Computed values

According to DFT (PBEsol), Cs2CaSe2 (#72) has a formation energy from the elements of -1.43 eV per atom.

According to DFT (PBEsol), TiMo2RuN4 (P-3m1) has a formation energy from the elements of -0.62 eV per atom.

At the r2SCAN meta-GGA level, a 2D sheet of Hf3S5Te (#157) (1L nanosheet) (remark: doubtful: it includes the strain energy of another functional's geometry) shows a formation energy from the elements of -1.68 eV per atom.

At the DFT (PBEsol) level, Li2HgBr4 (I-4) shows a formation energy from the elements of -1.19 eV per atom.

At the r2SCAN meta-GGA level, Ti2W2AlC3 (#186) shows a formation energy from the elements of -0.58 eV per atom.

According to rVV10, a 2D sheet of ordered InTe0.5S0.5 (#160) (1L nanosheet) has a formation energy from the elements of -0.33 eV per atom.

According to DFT (PBEsol), Mg5Rh4In (#123) has a formation energy from the elements of -0.36 eV per atom.

According to MACE-MPA-0 (machine-learned potential), MoWVSnS8 (#8) (remark: doubtful: it includes the strain energy of another functional's geometry) has a formation energy from the elements of -0.56 eV per atom.

At the PET-MAD-S 1.6 (machine-learned potential) level, TaNb2Ru3GeSi2 (Amm2) shows a formation energy from the elements of -0.59 eV per atom.

According to OFR2, BaRhB (#129) (remark: doubtful: it includes the strain energy of another functional's geometry) has a formation energy from the elements of -0.46 eV per atom.

At the r2SCAN+D3(BJ)+SOC level, a 2D sheet of In2Ga4Te5Se (#8) (1L nanosheet) (remark: doubtful: it includes the strain energy of another functional's geometry) shows a formation energy from the elements of -0.39 eV per atom.

At the DFT (PBEsol) level, Sc3Al5Ir4Co2Ni2 (Pm) shows a formation energy from the elements of -0.77 eV per atom.